According to WC, Na₂Ca₂SbBi in No. 99 has a computed energy band gap of 0.86 eV.
At the DFT-HSE06 level, Ge₄Si₃C in No. 156 shows a computed energy band gap of 0.00 eV.